* CaZnSn (C2/m): r²SCAN avg. NN distance at the Sn site (4 neighbors) 2.853 Å